PBE predicts that ordered GaAs0.625Sb0.375 (space group Cm) has a shortest As–neighbor distance in the first coordination shell of 2.467 angstrom and a maximum distance from As to its first-shell neighbors of 2.554 angstrom.